Computed values

MoO3, sheet by HSE06@PBE -> ionization potential (IP) 9.58 eV
HgPSe2S, sheet by PW91 -> ionization potential (IP) 5.93 eV
Mo1 S1 Se1, two-dimensional structure, εyy = +2%, other strain components zero, y in-plane and ⊥ shortest lattice vector by GGA-PBE (remark: doubtful) -> ionization potential (IP) 5.89 eV
lead oxide PbO, two-dimensional structure, uniaxially strained in-plane by +3%, normal to a shortest lattice vector by GGA-PBEsol -> ionization potential (IP) 4.71 eV
hafnium titanium sulfide HfTiS₆, two-dimensional structure, -1% in-plane biaxial strain by GGA-PBE (remark: doubtful) -> ionization potential (IP) 5.63 eV
Bi4 S3 Se3, two-dimensional structure by GGA-PBEsol -> ionization potential (IP) 6.17 eV
Mo1 S5 Se1 W2, two-dimensional structure by DFT-LDA (remark: doubtful) -> ionization potential (IP) 6.06 eV
Mo1 S2 Se2 W1, two-dimensional structure, +1.6% in-plane biaxial strain by HSE -> ionization potential (IP) 5.94 eV
Ca1 Cd1 H4 O4, two-dimensional structure by GGA-PBE -> ionization potential (IP) 4.59 eV
Bi1 Sb1 Se1 Te2, two-dimensional structure by optB88-vdW (remark: doubtful) -> ionization potential (IP) 5.52 eV
zirconium titanium sulfide ZrTiS₆, two-dimensional structure by LAK (remark: doubtful) -> ionization potential (IP) 6.19 eV
Bi1 Ge1 Sb1 Te4, two-dimensional structure, -2% in-plane biaxial strain by GGA-PBE (remark: doubtful) -> ionization potential (IP) 4.53 eV
MoS2, sheet, +1.5% uniaxial strain along a shortest lattice vector by HSE -> ionization potential (IP) 6.38 eV
S7 Se1 Sn3 Ti1, two-dimensional structure by GGA-PBEsol -> ionization potential (IP) 6.49 eV
As, sheet, +2% uniaxial strain in its plane, at right angles to a shortest lattice vector by DFT-LDA -> ionization potential (IP) 4.20 eV
gallium aluminum oxide GaAlO₃, two-dimensional structure by GGA-PBE (remark: doubtful) -> ionization potential (IP) 8.31 eV
tin selenide SnSe, two-dimensional structure, +4.5% in-plane biaxial strain by r²SCAN (remark: doubtful: it relaxed to a cell whose proportions differ from the given one's by over 8%) -> ionization potential (IP) 5.15 eV
hafnium tin sulfide HfSn₃S₈, two-dimensional structure by rSCAN -> ionization potential (IP) 7.03 eV
Cl1 Hf1 N1, two-dimensional structure by revPBE -> ionization potential (IP) 6.72 eV
Ga4 S1 Se2 Te1, two-dimensional structure by r²SCAN (remark: doubtful) -> ionization potential (IP) 5.79 eV
Br1 Ge2 P1, two-dimensional structure, +1% in-plane biaxial strain by DFT-LDA -> ionization potential (IP) 5.82 eV
VOBr, sheet, +1% biaxial strain in its plane by r²SCAN -> ionization potential (IP) 5.61 eV
Bi1 Ge1 S4 Sc1, two-dimensional structure by HSE (remark: doubtful) -> ionization potential (IP) 6.96 eV
hafnium tin molybdenum sulfide HfSnMoS₆, two-dimensional structure by r²SCAN -> ionization potential (IP) 5.84 eV
Al2 S1 Se1, two-dimensional structure by PBE0@PBE (remark: doubtful) -> ionization potential (IP) 6.94 eV
lead zinc telluride PbZnTe₂, two-dimensional structure, +1% in-plane biaxial strain by GGA-PBE -> ionization potential (IP) 5.48 eV
Ge1 Sb2 Se2 Te2, two-dimensional structure, +3.6% in-plane biaxial strain by HSEsol (remark: doubtful) -> ionization potential (IP) 4.83 eV
Al2NCl, sheet by HSE06@PBE -> ionization potential (IP) 5.99 eV
In1 S1 Sc1 Te2, two-dimensional structure by GGA-PBE (remark: doubtful) -> ionization potential (IP) 4.90 eV
Mo1 Se3 Te1 W1, two-dimensional structure, uniaxially strained in-plane by +1.5%, normal to a shortest lattice vector by GGA-PBEsol (remark: doubtful) -> ionization potential (IP) 5.35 eV
BO2N, sheet, -1% uniaxial strain in its plane, at right angles to a shortest lattice vector by DFT-LDA (remark: doubtful) -> ionization potential (IP) 7.77 eV
Bi4 Se3 Te3, two-dimensional structure by HSE -> ionization potential (IP) 6.06 eV